Calculated properties

| Compound | Symmetry | Method | Remark | Result |
|---|---|---|---|---|
| PBiO₅ | C2/c | DD-r²SCANH | - | theoretical band gap 3.42 eV |
| Be₂CdSe₂Te | Cmc2₁ | DSH | - | theoretical band gap 2.87 eV |
| W3V | Cmmm | GGA-PBEsol | without LO-TO splitting | highest zone-center phonon 275 cm-1 |
| In₂SnGeTe₄ | P2/m | LDA | - | formation energy -0.22 eV/atom |
| LaAg5 | F-43m | PBEsol+D3 | - | theoretical band gap 0.00 eV |
| MgIrPtZn | F4̄3m | GGA-PBEsol | - | resistivity at 300 K 3.5 μΩ cm |
| CrB-type YGe | Cmcm | MACE-MPA-0 (machine-learned potential) | - | highest zone-centre vibration of the computed cell 190.0 cm⁻¹ |
| VFeSb | P6₃/mmc | HSE | doubtful | spin polarisation near the Fermi level -24.94 %; largest spin moment on one atom 2.489 μB |
| YHfRuIr | I4/mmm | GGA-PBEsol | - | longitudinal speed of sound in a polycrystal 4.458 km/s; transverse speed of sound in a polycrystal 2.268 km/s; elastic Debye temperature 288.9 K |
| BaBeSnO₄ | Cm | SevenNet-0+D3(BJ) (machine-learned potential) | - | formation energy -2.33 eV/atom |
| Fe₄GaZn | P1̄ | HSEsol | - | volume 12.3 Å³/atom |
| Ag₂Cu₃Al₂ | C2/m | GGA-PBEsol | - | density of states within about 0.2 eV of the Fermi level 0.265 states/eV per atom; shear modulus (Hill average) 37.56 GPa; Young's modulus (Hill average) 103.0 GPa; Poisson's ratio (Hill average) 0.371; longitudinal speed of sound in a polycrystal 4.804 km/s; transverse speed of sound in a polycrystal 2.174 km/s |